Calculated properties

crystal	symmetry	case	functional	lattice parameter along the a axis [Å]	cell length b [Å]	c [Å]	⟨d⟩ from the doped site to its 4 NNs [Å]	volumetric strain based on volume per atom [%]
Ca2Cu4GeAs3	C222	lead incorporated on the arsenic sublattice (4-fold site), 1/9 substitution	DFT (r2SCAN)	5.800	5.857	10.48	2.668	2.179